According to DFT-r2SCAN, Li3Mg2Si5 (P4/mmm, No. 123) has a net magnetization of 0.00 μB/atom. At the DFT-r2SCAN level, Y3AlO6 (Cmc21) shows a net magnetization of 0.00 μB/atom. At the r²SCAN+U level, Ag4WO5 (I-4, No. 82) shows a net magnetization of 0.00 μB/atom. At the HSE06+D3 level, NaIn2GaSe3 (Pnnm, No. 58) shows a net magnetization of 0.00 μB/atom. According to optB86b-vdW, Ca2Th2N3 (R-3m) has a net magnetization of 0.00 μB/atom. At the DFT-r2SCAN level, Lu3Sc4MgIr8 (Pmmm, No. 47) shows a net magnetization of 0.00 μB/atom. According to r²SCANh, HgAl3BiSb2Te (Pmm2, No. 25) has a net magnetization of 0.00 μB/atom. At the DFT-r2SCAN level, Pd3AgH4 (Pbam, No. 55) shows a net magnetization of 0.00 μB/atom. According to DFT-r2SCAN, CaNd6Sc7Te14 (R-3, No. 148) (remark: 4f moments left out) has a net magnetization of 0.00 μB/atom. At the r²SCAN+rVV10 level, Rb4Mn3ZrO2F10 (P4/mmm) shows a net magnetization of 0.00 μB/atom. At the DFT-r2SCAN level, Si11As4 (F-43m, No. 216) shows a net magnetization of 0.00 μB/atom. At the rev-vdW-DF2 level, LiMoOBrF4 (P1, No. 1) shows a net magnetization of 0.00 μB/atom. At the DFT-r2SCAN level, Hg2BeTe3 (Cc) shows a net magnetization of 0.00 μB/atom. According to r²SCAN+rVV10, Cd4PTe2I (Pmn21, No. 31) has a net magnetization of 0.00 μB/atom. According to r²SCAN+rVV10, Be2GeSiN4 (I-4, No. 82) has a net magnetization of 0.00 μB/atom. According to DFT-r2SCAN, YGaSi (Cmcm, No. 63) has a net magnetization of 0.00 μB/atom. According to DFT-r2SCAN, Mg6Si4C4O7 (P-3m1, No. 164) has a net magnetization of 0.00 μB/atom. According to DFT-r2SCAN, SiSeS (Pna21, No. 33) has a net magnetization of 0.00 μB/atom. At the HSE06+D3 level, SiSF8 (Cmm2, No. 35) shows a net magnetization of 0.00 μB/atom. At the DFT-r2SCAN level, Sc3AlH (Pm-3m, No. 221) shows a net magnetization of 0.49 μB/atom. According to r²SCAN+U, SnW2O8 (C2/c, No. 15) has a net magnetization of 0.00 μB/atom. At the DFT-r2SCAN level, ordered Mg0.2Zn0.8O (I4/m, No. 87) shows a net magnetization of 0.00 μB/atom. According to r²SCAN+rVV10, InMoS2 (P-3m1, No. 164) has a net magnetization of 0.00 μB/atom. According to r²SCAN+rVV10, CsCu2Br3 (Cmcm, No. 63) has a net magnetization of 0.00 μB/atom.